Computed values

compound  space group  system  functional  largest host-atom relaxation distance [Å]
Al4 As6 Ga1 In1  No. 3  neutral native Ga interstitial (Ga_i), 24-atom supercell  r2SCAN  2.349